First-principles data

P4S3I2 [Cm, no. 8] | r²SCAN+D4 | heat of formation: -0.10 eV per atom
η-AuSn4 [Ccce, no. 68] | DFT (PBE) | heat of formation: -0.07 eV per atom [measured: AuSn4 (η, Aea2): formation enthalpy = -38.7 kJ/mol (273 K)]
Ba2CuPdO4 [Amm2, no. 38] | r2SCAN meta-GGA | calculated density: 6.24 g/cm3 | decomposition energy (negative if stable): 25 meV atom⁻¹ | atomization energy per atom: 4.74 eV per atom
LiMgFeH7 [C222_1, no. 20] | r2SCAN meta-GGA | calculated density: 2.30 g/cm3 | decomposition energy (negative if stable): 36 meV atom⁻¹ | atomization energy per atom: 2.65 eV per atom
scheelite-type RbTcO4 [I41/a] | DFT (PBE) | calculated density: 3.39 g/cm3 | decomposition energy (negative if stable): -264 meV atom⁻¹ | atomization energy per atom: 5.13 eV per atom
NaIr2Ge2 [I4/mmm, no. 139] | r2SCAN meta-GGA | calculated density: 10.40 g/cm3 | atomization energy per atom: 5.02 eV per atom | electronic density of states at the Fermi level N(EF): 0.43 per eV per atom
CdV2O2Cl4 [P2_1/c, no. 14] | r²SCAN+rVV10 | heat of formation: -1.98 eV per atom
LaTiO3Cl [C2/m] | r²SCANh | calculated energy gap: 4.66 eV
BaWO4 [P21] | PBE0 | calculated direct gap Eg^dir: 5.20 eV | calculated density: 7.02 g/cm3 [measured: BaWO4 (tetragonal, I41/a): density = 6.4 g/cm³]
Ce2Ir6B3 [Pmm2, no. 25] | DFT (PBE) | magnetization M: 0.11 μB per atom
brannerite CdV2O6 | r²SCAN+U | heat of formation: -2.18 eV per atom
CsNa2TaS4 [I-42m] | r2SCAN meta-GGA | magnetization M: 0.00 μB per atom